{"formula": "Mn3Ge", "sg": "P63/mmc", "case": "+2.4% biaxial strain in the (10-10) plane", "xc": "PBE", "lattice constant c [Å]": 4.279, "density [g/cm³]": 7.955, "mean distance to the nearest neighbour [Å]": 2.468, "shortest distance from Ge to its first shell of neighbours [Å]": 2.529, "longest distance from Ge to its first shell of neighbours [Å]": 2.714, "strain normal to the (10-10) plane [%]": -2.214, "experiment": "unstrained Mn3Ge (hexagonal DO19, P63/mmc): a = 5.36, c = 4.32 Å"}